We ran DFT (r2SCAN) on BaHfN₂ [P4/nmm, No. 129] and found that its magnitude of CQ(Hf) is 580 MHz and its highest NQR transition frequency for Hf is 124 MHz.